Calculated properties

Within HSE06, Ag substituting for Zn in FrZnAs (P-6m2) (1 in 12) is found to have a calculated widest gap near the Fermi level of 0.490 eV and a calculated gap between filled and empty levels of 0.000 eV.

Vanadium on the Al site in chalcopyrite silver aluminium sulfide (1 in 8) was studied in HSE06, where its calculated widest gap near the Fermi level equals 2.581 eV, its calculated gap between filled and empty levels equals 2.581 eV, its net spin moment of the cell equals 2 μB and its largest spin moment on one atom equals 1.883 μB. When undoped AgAlS2 (chalcopyrite, I-42d) is measured, the band gap is 3.13 eV.